* orthorhombic KBa2SbO5 (space group Immm), lattice fixed to that of KBa2BiO5: GAM mean electronic relative permittivity 3.684, long-wavelength refractive index (mean over directions) 1.919